compound & space group & functional & result \\
\hline
BaO$_3$Zn$_2$ & No. 71 & DFT-PBEsol & K$_0$ 126 GPa \\
Zn$_3$V$_2$O$_8$ (zinc orthovanadate) & No. 12 & DFT-HSE06 & κ$_L$ along a at room temperature (HSE06, BTE) 3.82 W/m-K; BTE-calculated LTC along the b axis at room temperature using HSE06 2.87 W/m-K; c-axis lattice thermal conductivity at room temperature from the Boltzmann transport equation with HSE06 3.18 W/m-K; phonon MFP at 50% of cumulative κ$_L$ at room temperature from the HSE06 Boltzmann transport equation 19.1 nm; average lattice thermal conductivity without isotope scattering at room temperature from the Boltzmann transport equation using HSE06 3.28 W/m-K; relative contribution of four-phonon processes to the scattering of heat-carrying modes at room temperature, from the Boltzmann transport equation with HSE06 13.3 % \\
S$_4$SeZn$_5$ & No. 119 & DFT-r2SCAN & LTC in the direction of easiest heat flow at room temperature from the phonon Boltzmann equation at the r2SCAN level 19.56 W/m-K \\
LuTiO3 & Pnma & r2SCAN+U & K$_0$ 189 GPa \\